{"formula": "AlSnTe", "sg": "R-3m", "case": "temperature: 600, doping: 20", "xc": "a constant relaxation time in r2SCAN with spin-orbit coupling", "Seebeck coefficient with 10²⁰ electrons per cm³ at 600 K from the bands alone [μV/K]": -175, "Seebeck coefficient with 10²⁰ holes per cm³ at 600 K from the bands alone [μV/K]": 63}
{"formula": "CsCrBr3 (cesium chromium tribromide)", "sg": "C2/c", "xc": "r2SCAN+rVV10", "density-of-states mass of the electrons [mₑ]": 8.10, "electron mass in the lightest direction [mₑ]": 1.98, "electrons' distance to the next band at their edge [eV]": 2.04, "density-of-states mass of the holes [mₑ]": 7.60, "hole mass in the lightest direction [mₑ]": 4.95, "hole mass in the heaviest direction [mₑ]": 25.53}
{"formula": "Ba1 Ca1 O6 Sn2", "sg": "Pmc21", "xc": "hybrid DFT (HSE06)", "theoretical band gap [eV]": 3.40}
{"formula": "2H-niobium ditelluride", "xc": "r2SCAN+rVV10", "remark": "the magnetic order is undecided", "largest atomic moment [μB]": 0.59, "magnetisation [T]": 0.00, "size of the spin polarisation at Fermi level [%]": 0.0, "lead of parallel spins over the best other order [meV per magnetic atom]": -1}